compound  space group  functional  mean distance from the Zr site to its first shell of neighbours [Å]
Pb3Zr2SnO9  Pm, No. 6  r2SCAN  2.093